Computed values

At the HSE level, orthorhombic TlTaO₄ (No. 30) shows a calculated smallest direct gap of 3.35 eV, a crystal density of 9.79 g cm⁻³ and an E_hull (compound itself excluded from the hull) of 32 meV per atom.